Computed values

formula & space group & case & theory & remark & result \\
\hline
Li$_2$B$_2$S$_5$ & Cmcm & C$_{B}$, sublattice concentration 1/8 & r2SCAN & - & net spin moment of the cell 1 μB; largest spin moment on one atom 0.394 μB \\
ScGaMgO$_4$ & R3m & Ag$_{Mg}$, sublattice concentration 1/4 & BLYP & - & net spin moment of the cell 1 μB; largest spin moment on one atom 0.390 μB \\
In7AlP4As4 & Cmm2 & neutral P vacancy (next to 4 In), 32-atom cell & r2SCAN & doubtful & net spin moment of the cell 0.333 μB; largest spin moment on one atom 0.035 μB \\
In3Se2S & P3m1 & neutral In vacancy (site 1 of 6), 36-atom cell & r2SCAN+D3(BJ) & doubtful: the moment doesn't fit the electron count, so bands are partly filled on this k-mesh & net spin moment of the cell 0.556 μB; largest spin moment on one atom 0.071 μB \\
tetragonal MnN & - & Cu$_{Mn}$, sublattice concentration 1/16 & HSEsol & - & net spin moment of the cell 5.106 μB; largest spin moment on one atom 3.649 μB \\
Rh2O3(II)-type Al$_2$O$_3$ & - & Ce$_{Al}$, sublattice concentration 1/16 & r2SCAN & - & net spin moment of the cell 1 μB; largest spin moment on one atom 0.900 μB \\
Cd2Zn5S6Se & R3m & neutral Zn vacancy (site 2 of 5), 42-atom cell & r2SCAN+D3(BJ) & doubtful: the moment doesn't fit the electron count, so bands are partly filled on this k-mesh & net spin moment of the cell 1.217 μB; largest spin moment on one atom 0.234 μB \\
Sr$_3$CoPtO$_6$ & R$\bar{3}$c & Fe$_{Co}$, sublattice concentration 1/4 & SOGGA & - & net spin moment of the cell 13 μB \\
UNI & - & V$_{U}^{×}$ in a sheet, 24 atoms per supercell & PBEsol & - & net spin moment of the cell 10 μB; largest spin moment on one atom 1.238 μB \\
Sr$_2$SnO$_4$ & P4$_2$/ncm & P$_{Sn}$, sublattice concentration 1/4 & PBEsol & doubtful & net spin moment of the cell 0.371 μB; largest spin moment on one atom 0.069 μB \\
Ti$_2$VO$_5$ & C2/c & Sn$_{Ti}$, sublattice concentration 1/8 & r2SCAN+rVV10 & - & net spin moment of the cell 12 μB; largest spin moment on one atom 2.012 μB \\
YSeF & P$\bar{6}$m2 & As$_{Se}$, 5.56% As substitution & vdW-DF-cx & - & net spin moment of the cell 1 μB; largest spin moment on one atom 0.434 μB \\
BaSrTl$_2$I$_6$ & R3 & Sr$_{Tl}^{×}$ (site 2 of 2), 30 atoms per supercell & r2SCAN & - & net spin moment of the cell 1 μB; largest spin moment on one atom 0.346 μB \\
Zn$_2$SnSi$_2$O$_8$ & C2/m & V$_{Si}^{×}$, 26 atoms per supercell & r2SCAN & - & net spin moment of the cell 4 μB; largest spin moment on one atom 0.821 μB \\
inverse Heusler Mn2CoAl & F-43m & Na substituting for Al, 1 in 8 & r2SCAN & - & net spin moment of the cell 62 μB; largest spin moment on one atom 3.678 μB \\
CuMoO4-III & P-1 & Cl substituting for O (next to 1 Cu and 2 Mo), 6.25% Cl & r2SCAN & not the ground state & net spin moment of the cell 3 μB; largest spin moment on one atom 0.608 μB \\
YSc$_5$AlN$_7$ & Cm & V$_{Sc}^{×}$ (site 3 of 5), 42 atoms per supercell & PBEsol & doubtful: the moment doesn't fit the electron count, so bands are partly filled on this k-mesh & net spin moment of the cell 0.848 μB; largest spin moment on one atom 0.229 μB \\
Lu$_2$ScAlO$_6$ & C2/m & V$_{Lu}^{×}$, 40 atoms per supercell & BEEF-vdW & - & net spin moment of the cell 2.999 μB; largest spin moment on one atom 0.612 μB \\
TiO$_2$-II & - & Co$_{Ti}$, 25% Co substitution & r2SCAN+rVV10 & doubtful: the run may have ended in a false, metastable or unconverged electronic or spin state & net spin moment of the cell 5 μB; largest spin moment on one atom 3.166 μB \\
RbNbAsO$_5$Cl & P4/nmm & V$_{Cl}^{×}$, 36 atoms per supercell & r2SCAN & - & net spin moment of the cell 1 μB \\
MgPb$_2$SSe$_2$ & P3m1 & Pb$_{S}^{×}$, 24 atoms per supercell & MS-B86bl & doubtful: the moment doesn't fit the electron count, so bands are partly filled on this k-mesh & net spin moment of the cell 1.886 μB; largest spin moment on one atom 0.330 μB \\
WMoSSe$_3$ & - & In$_{W}$ in a sheet, sublattice concentration 1/6 & MS0 & doubtful & net spin moment of the cell 3 μB \\
CaOF & C2/m & P$_{O}$, sublattice concentration 1/8 & rMS-RPBEl & - & net spin moment of the cell 1 μB; largest spin moment on one atom 0.287 μB \\
ordered InP$_{0.75}$As$_{0.25}$ & Pmm2 & V$_{In}^{×}$ (next to 4 P), 32 atoms per supercell & PBEsol & doubtful: the moment doesn't fit the electron count, so bands are partly filled on this k-mesh & net spin moment of the cell 1.746 μB; largest spin moment on one atom 0.200 μB \\
antifluorite Mg$_2$Ge & - & Cr$_{Mg}$, sublattice concentration 1/32 & LDA & - & net spin moment of the cell 4.002 μB; largest spin moment on one atom 3.565 μB \\
Cs2SbOF5 & I4mm & neutral F vacancy (3-fold site), 36-atom cell & r2SCAN & - & net spin moment of the cell 1 μB; largest spin moment on one atom 0.314 μB \\
SrBi$_2$O$_4$ & R$\bar{3}$m & Sn$_{Bi}$, sublattice concentration 1/8 & LDA & doubtful: the moment doesn't fit the electron count, so bands are partly filled on this k-mesh & net spin moment of the cell 0.555 μB; largest spin moment on one atom 0.052 μB \\
RuLaBa₂O₆ & R3̄ & F_{O} defect, 1 out of 18 & r2SCAN+D3(BJ) & not the ground state & net spin moment of the cell 8 μB; largest spin moment on one atom 1.728 μB \\
Fe$_2$GaSi & P4/mmm & Co$_{Fe}$, sublattice concentration 1/16 & BEEF-vdW & doubtful & net spin moment of the cell 0.002 μB \\
KAgZrF$_6$ & P312 & K$_{i}^{×}$, 27 atoms per supercell & PBEsol & - & net spin moment of the cell 1 μB; largest spin moment on one atom 0.161 μB \\
In$_3$P$_2$As & P6$_3$mc & As$_{In}^{×}$ (next to 3 As and 1 P), 36 atoms per supercell & PBEsol & - & net spin moment of the cell 0.005 μB; largest spin moment on one atom 0.001 μB \\
In$_6$Te$_2$Se$_3$S & P3m1 & Pb$_{In}$ (site 6 of 6), sublattice concentration 1/18 & N12 & doubtful & net spin moment of the cell 0.213 μB; largest spin moment on one atom 0.030 μB \\